Nb3W3PtAl in R3, No. 146
functional: vdW-DF
remark: doubtful: it includes the strain energy of another functional's geometry
energy of mixing from W6PtAl and Nb6PtAl in the Pm-3 structure: 24.68 meV/atom